First-principles data

crystal  space group  system  expt.  method  result
CaSc$_{2}$O$_{4}$  Fd-3m, no. 227  -  -  r²SCAN  shear modulus μ 52 GPa; modulus of elasticity 139 GPa
Hf$_{4}$Os$_{3}$Au  Im-3m, no. 229  -  -  r²SCAN  crystal density 17.43 g/cm^3; energy relative to competing phases 109 meV per atom; cohesive energy per atom 7.27 eV atom⁻¹; D(E$_{F}$) 0.43 per eV per atom
V$_{2}$O$_{3}$  Pbca, no. 61  -  V2O3 (corundum, R-3c): density = 4.87 g/cm³ (given as specific gravity)  r²SCAN+U  crystal density 4.98 g/cm^3; energy relative to competing phases 25 meV per atom
Cr3Mn2  I4/mmm  (114) surface  -  r²SCAN+rVV10  surface energy γ 2.35 J m-2